DFT results

Formula, Theory, Remark, "Atomic exchange rate per path, adatom with surface atom, at 25 °C [s⁻¹]", "Atomic exchange rate per path, adatom with surface atom, at 100 °C [s⁻¹]", "Atomic exchange rate per path, adatom with surface atom, at 250 °C [s⁻¹]", "Atomic exchange rate per path, adatom with surface atom, at 400 °C [s⁻¹]"
a single Au adatom on Al(110), transition-state theory on PBEsol with r2SCAN+rVV10's prefactor, "the same calculation in r2SCAN+rVV10 missed its lab check on barriers; the prefactor is assumed, and may be tenfold off", 37000, 1.4e+06, 8.2e+07, 7.9e+08
isolated Mo adatom on Cu(111) with 0.25 ML of Mo substituted into the surface layer, transition-state theory on RPBE with PBEsol's prefactor, "not checked against measurements; functionals disagree on its spin; the added element's arrangement is assumed; the prefactor is assumed, and may be tenfold off", 51, 8200, 2.7e+06, 6.7e+07
Si_1 on Ta(100), transition-state theory on RPBE with r2SCAN+rVV10's prefactor, "the same calculation in r2SCAN+rVV10 missed its lab check on barriers; the prefactor is assumed, and may be tenfold off", 2.2e-27, 1.9e-19, 2.3e-10, 2.4e-05